Calculated properties

interstitial metal atom, Na, in organosilicate low-k dielectric (SiCOH) with [CH3]/[Si] = 2/3, defect charge 0, ensemble average over cells by r²SCAN+rVV10 on r²SCAN geometries (remark: not checked against measurements; the glass is a bond-switching model; charge or spin leaves the guest in some cells) -> effective migration barrier over 10 Å, measured from the lowest site 0.42 eV
Al atom dissolved interstitially in amorphous Al2SiO5, defect charge 0, ensemble average over cells by PBEsol on r²SCAN geometries (remark: not checked against measurements; a learned potential made the glass; a lower path may be missing) -> effective migration barrier over 10 Å, measured from the lowest site 3.02 eV
Mo atom dissolved interstitially in amorphous In2O3, defect charge +6, ensemble average over cells by DD-PBE0 on r²SCAN geometries (remark: not checked against measurements; a learned potential made the glass; a saddle is unconfirmed; a lower path may be missing) -> effective migration barrier over 10 Å, measured from the lowest site 5.28 eV
an extra Ru atom in amorphous Ta2O5, charge 0, mean over cells by PBEsol on r²SCAN geometries (remark: not checked against measurements; a learned potential made the glass) -> effective migration barrier over 10 Å, measured from the lowest site 2.28 eV
interstitial Li solute atom in hydrogenated amorphous silicon carbonitride SiCN:H (21% H), defect charge +1, ensemble average over cells by r²SCAN+rVV10 on r²SCAN geometries (remark: not checked against measurements; the glass is a bond-switching model; the guest binds to a flaw of the glass in some cells) -> effective migration barrier over 10 Å, measured from the lowest site 1.36 eV
Co interstitial in amorphous SiOCN with an H content of 11%, defect charge +1, ensemble average over cells by r²SCAN (remark: not checked against measurements; the glass is a bond-switching model) -> effective migration barrier over 10 Å, measured from the lowest site 1.17 eV
La atom dissolved interstitially in amorphous Ga2O3, defect charge +3, ensemble average over cells by r²SCAN (remark: not checked against measurements; a learned potential made the glass) -> effective migration barrier over 10 Å, measured from the lowest site 4.56 eV
Mo interstitial in amorphous SiOCN with an H content of 11%, defect charge 0, ensemble average over cells by HSE06 on r²SCAN geometries (remark: not checked against measurements; the glass is a bond-switching model; a lower path may be missing; an electronic state is unsure) -> effective migration barrier over 10 Å, measured from the lowest site 2.93 eV
interstitial metal atom, Ge, in organosilicate low-k dielectric (SiCOH) with [CH3]/[Si] = 2/3, defect charge 0, ensemble average over cells by r²SCAN+rVV10 on r²SCAN geometries (remark: not checked against measurements; the glass is a bond-switching model; an electronic state is unsure) -> effective migration barrier over 10 Å, measured from the lowest site 2.56 eV
La atom dissolved interstitially in amorphous Si3N4, defect charge +1, ensemble average over cells by PBEsol on r²SCAN geometries (remark: not checked against measurements; a learned potential made the glass; the guest binds to a flaw of the glass in some cells; a lower path may be missing; an electronic state is unsure) -> effective migration barrier over 10 Å, measured from the lowest site 6.52 eV
interstitial metal atom, Rb, in organosilicate low-k dielectric (SiCOH) with [CH3]/[Si] = 2/3, defect charge +1, ensemble average over cells by PBEsol on r²SCAN geometries (remark: not checked against measurements; the glass is a bond-switching model) -> effective migration barrier over 10 Å, measured from the lowest site 0.80 eV
Ru atom dissolved interstitially in amorphous HfSiO4, defect charge +2, ensemble average over cells by r²SCAN (remark: not checked against measurements; a learned potential made the glass) -> effective migration barrier over 10 Å, measured from the lowest site 1.98 eV
an extra Ni atom in amorphous Al2O3, charge +1, mean over cells by HSE06 on r²SCAN geometries (remark: not checked against measurements; a learned potential made the glass; a lower path may be missing) -> effective migration barrier over 10 Å, measured from the lowest site 2.27 eV
Na interstitial in amorphous SiBCN with an H content of 8%, defect charge +1, ensemble average over cells by r²SCAN (remark: not checked against measurements; the glass is a bond-switching model; the guest binds to a flaw of the glass in some cells) -> effective migration barrier over 10 Å, measured from the lowest site 0.99 eV
extra Co atom in porous organosilicate dielectric (SiCOH) with 2 CH3 : 3 Si, defect charge 0, ensemble average over cells by HSE06 on r²SCAN geometries (remark: not checked against measurements; the glass is a bond-switching model; charge or spin leaves the guest in some cells; a saddle is unconfirmed; a lower path may be missing; an electronic state is unsure) -> effective migration barrier over 10 Å, measured from the lowest site 2.47 eV
an extra K atom in amorphous LaAlO3, charge +1, mean over cells by HSE06 on r²SCAN geometries (remark: not checked against measurements; a learned potential made the glass) -> effective migration barrier over 10 Å, measured from the lowest site 2.91 eV
an extra Co atom in amorphous CaMgSi2O6, charge 0, mean over cells by r²SCAN (remark: not checked against measurements; a learned potential made the glass; an electronic state is unsure) -> effective migration barrier over 10 Å, measured from the lowest site 2.11 eV
an extra La atom in organosilicate glass (SiCOH) with two methyl groups to three Si, charge +1, mean over cells by HSE06 on r²SCAN geometries (remark: not checked against measurements; the glass is a bond-switching model; charge or spin leaves the guest in some cells; a saddle is unconfirmed; a lower path may be missing) -> effective migration barrier over 10 Å, measured from the lowest site 3.71 eV
Al atom dissolved interstitially in amorphous Zr2Al2O7, defect charge +3, ensemble average over cells by DD-PBE0 on r²SCAN geometries (remark: not checked against measurements; a learned potential made the glass) -> effective migration barrier over 10 Å, measured from the lowest site 3.49 eV
an extra Na atom in amorphous AlN, charge +1, mean over cells by r²SCAN (remark: not checked against measurements; a learned potential made the glass; a lower path may be missing) -> effective migration barrier over 10 Å, measured from the lowest site 3.19 eV
atomic Li incorporated interstitially in a-C:H ([H] = 36 at.%), defect charge 0, ensemble average over cells by HSE06 on r²SCAN geometries (remark: not checked against measurements; the glass is a bond-switching model; charge or spin leaves the guest in some cells) -> effective migration barrier over 10 Å, measured from the lowest site 1.40 eV
Cu atom dissolved interstitially in amorphous Al2SiO5, defect charge 0, ensemble average over cells by PBEsol on r²SCAN geometries (remark: not checked against measurements; a learned potential made the glass; charge or spin leaves the guest in some cells) -> effective migration barrier over 10 Å, measured from the lowest site 1.01 eV
one excess Ru atom in hydrogenated a-SiN at 20 at.% H, defect charge 0, ensemble average over cells by HSE06 on r²SCAN geometries (remark: not checked against measurements; the glass is a bond-switching model; a lower path may be missing; an electronic state is unsure) -> effective migration barrier over 10 Å, measured from the lowest site 3.12 eV
an extra Ru atom in amorphous Si4O5N2, charge +1, mean over cells by HSE06 on r²SCAN geometries (remark: not checked against measurements; a learned potential made the glass) -> effective migration barrier over 10 Å, measured from the lowest site 1.90 eV
Pb atom dissolved interstitially in amorphous Si3N4, defect charge 0, ensemble average over cells by HSE06 on r²SCAN geometries (remark: not checked against measurements; a learned potential made the glass; the guest binds to a flaw of the glass in some cells; a lower path may be missing) -> effective migration barrier over 10 Å, measured from the lowest site 6.82 eV
an extra Ca atom in amorphous Ta2O5, charge +2, mean over cells by DD-PBE0 on r²SCAN geometries (remark: not checked against measurements; a learned potential made the glass) -> effective migration barrier over 10 Å, measured from the lowest site 2.57 eV
Co atom dissolved interstitially in amorphous InGaZnO4, defect charge +2, ensemble average over cells by r²SCAN+rVV10 on r²SCAN geometries (remark: not checked against measurements; a learned potential made the glass; an electronic state is unsure) -> effective migration barrier over 10 Å, measured from the lowest site 2.23 eV
an extra Co atom in hydrogenated amorphous silicon carbonitride (SiCN:H) with 39% H, charge 0, mean over cells by DD-PBE0 on r²SCAN geometries (remark: not checked against measurements; the glass is a bond-switching model) -> effective migration barrier over 10 Å, measured from the lowest site 2.04 eV
an extra K atom in amorphous La2Si2O7, charge +1, mean over cells by HSE06 on r²SCAN geometries (remark: not checked against measurements; a learned potential made the glass) -> effective migration barrier over 10 Å, measured from the lowest site 1.98 eV
an extra Al atom in amorphous La2Si2O7, charge +3, mean over cells by r²SCAN (remark: not checked against measurements; a learned potential made the glass; a lower path may be missing) -> effective migration barrier over 10 Å, measured from the lowest site 3.53 eV
a-SiOₓ with x = 1.75 and one extra Cu atom, defect charge 0, ensemble average over cells by r²SCAN (remark: not checked against measurements; the glass is a bond-switching model) -> effective migration barrier over 10 Å, measured from the lowest site 0.75 eV
Mn atom dissolved interstitially in amorphous SiO2, defect charge +1, ensemble average over cells by HSE06 on r²SCAN geometries (remark: the same calculation in r2SCAN missed its lab check; a learned potential made the glass) -> effective migration barrier over 10 Å, measured from the lowest site 0.62 eV